With hybrid DFT (HSE06), we obtain for a neutral Al vacancy (site 2 of 4) in Ga4Al4N7P [Cm] (32-atom cell) (remark: doubtful: a label or description may not fit the structure that was computed) a calculated width of the largest electronic gap close to E$_F$ of 0.338 eV, a calculated energy of the lowest unoccupied state relative to the highest occupied state of 0.000 eV, a net spin magnetization integrated over the cell of 0.111 μ_B and a maximum atom-resolved spin moment of 0.291 μ_B.